{"formula": "TaNbS2Te2", "sg": "P-6m2", "case": "neutral Te vacancy, 24-atom cell, from the pure elements", "xc": "GGA-PBE", "remark": "doubtful: it includes the strain energy of another functional's geometry", "formation enthalpy [eV]": 1.1}
{"formula": "Mg5ZnO6", "sg": "Cm", "case": "neutral Mg vacancy (site 4 of 5), 36-atom cell, from the pure elements", "xc": "r²SCAN", "formation enthalpy [eV]": 8.8}
{"formula": "zinc-blende InN", "case": "Inᵢ⁰, N-rich limit, 32-atom supercell", "xc": "PET-OMat-S+D3(BJ) (machine-learned potential)", "formation enthalpy [eV]": 6.1}
{"formula": "Sc3Al2N5", "sg": "R-3m", "case": "neutral Al vacancy, 40-atom cell, from the pure elements", "xc": "GGA-PBEsol", "formation enthalpy [eV]": 8.3}
{"formula": "HfTiVN₃", "sg": "P3m1, No. 156", "case": "Vac_{Hf}⁰, 24-atom supercell, referenced to the pure elements", "xc": "r²SCAN", "remark": "doubtful", "formation enthalpy [eV]": 1.9}
{"formula": "H₅As₃O₁₀", "sg": "P-1, No. 2", "case": "V_{H}⁰ (site 1 of 3), 36-atom supercell, referenced to the pure elements", "xc": "MACE-MPA-0+D3(BJ) (machine-learned potential)", "formation enthalpy [eV]": 2.5}
{"formula": "HfReSi", "sg": "P31m", "case": "neutral Si vacancy (9-fold site), 27-atom cell, from the pure elements", "xc": "rSCAN", "remark": "doubtful: it includes the strain energy of another functional's geometry", "formation enthalpy [eV]": 4.4}
{"formula": "Al₈Se₇S", "sg": "Cm, No. 8", "case": "Liᵢ⁰, 32-atom supercell, referenced to the pure elements", "xc": "r2SCAN+D4", "remark": "doubtful: it includes the strain energy of another functional's geometry", "formation enthalpy [eV]": -0.2}
{"formula": "Si₂GeC", "sg": "P1, No. 1", "case": "V_{C}⁰ (site 2 of 3), 36-atom supercell, referenced to the pure elements", "xc": "MACE-MPA-0 (machine-learned potential)", "formation enthalpy [eV]": 0.5}
{"formula": "WMoSi4", "sg": "Cmme", "case": "neutral W-on-Mo antisite, 36-atom cell, from the pure elements", "xc": "PET-OMat-S (machine-learned potential)", "formation enthalpy [eV]": 0.5}
{"formula": "W₂MoGe₂Si₄", "sg": "Cm, No. 8", "case": "Nᵢ⁰, 27-atom supercell, referenced to the pure elements", "xc": "PET-OMat-S (machine-learned potential)", "formation enthalpy [eV]": 2.6}
{"formula": "Zr2TiN3", "sg": "I4/mmm", "case": "neutral Ti vacancy, 30-atom cell, from the pure elements", "xc": "PET-OMAD-S (machine-learned potential)", "formation enthalpy [eV]": 2.8}
{"formula": "InAl₃C₃", "sg": "P-6m2, No. 187", "case": "Alᵢ⁰, 28-atom supercell, referenced to the pure elements", "xc": "r²SCAN", "formation enthalpy [eV]": -1.0}
{"formula": "ReO3-type WO₃", "case": "Hᵢ⁰, W-rich limit, 32-atom supercell", "xc": "GGA-PBEsol", "remark": "doubtful", "formation enthalpy [eV]": 2.4}
{"formula": "Ti4CN3", "sg": "Pmmm", "case": "neutral N-on-C antisite, 32-atom cell, from the pure elements", "xc": "GGA-PBE", "remark": "doubtful: it includes the strain energy of another functional's geometry", "formation enthalpy [eV]": -1.8}
{"formula": "Cd₂SSe", "sg": "P3m1, No. 156", "case": "V_{S}⁰ (site 1 of 2), 32-atom supercell, referenced to the pure elements", "xc": "PET-OMat-S (machine-learned potential)", "formation enthalpy [eV]": 2.8}
{"formula": "InGa2Al2N5", "sg": "R3m", "case": "neutral Ga vacancy (site 2 of 2), 30-atom cell, from the pure elements", "xc": "GGA-PBEsol", "formation enthalpy [eV]": 7.2}
{"formula": "ScCo2", "sg": "Fd-3m", "case": "neutral Sc vacancy, 24-atom cell, Co-rich", "xc": "GGA-PBE", "formation enthalpy [eV]": 1.6}
{"formula": "rock-salt ZrN", "sg": "Fm-3m", "case": "neutral N vacancy, 32-atom cell, N-rich", "xc": "GGA-PBE", "formation enthalpy [eV]": 3.1}
{"formula": "ilmenite-type LiNbO₃", "case": "Nbᵢ⁰, 40-atom supercell, referenced to the pure elements", "xc": "GGA-PBEsol", "formation enthalpy [eV]": 1.9}
{"formula": "MnP-type WP", "sg": "Pnma", "case": "neutral P vacancy, 32-atom cell, P-rich", "xc": "r²SCAN", "remark": "doubtful: it includes the strain energy of another functional's geometry", "formation enthalpy [eV]": 3.3}
{"formula": "TaMoSe₄", "sg": "P-6m2, No. 187", "case": "Hᵢ⁰, 24-atom supercell, referenced to the pure elements", "xc": "PET-MAD-S 1.6 (machine-learned potential)", "remark": "doubtful: it includes the strain energy of another functional's geometry", "formation enthalpy [eV]": -0.3}
{"formula": "PbCdTe₂", "sg": "R-3m, No. 166", "case": "Pb_{Te}⁰, 28-atom supercell, referenced to the pure elements", "xc": "LDA", "remark": "doubtful: it includes the strain energy of another functional's geometry", "formation enthalpy [eV]": 1.4}
{"formula": "Tl₃AsSe₃", "sg": "R3m, No. 160", "case": "As_{Tl}⁰, 28-atom supercell, referenced to the pure elements", "xc": "GGA-PBE", "remark": "doubtful", "formation enthalpy [eV]": 1.8}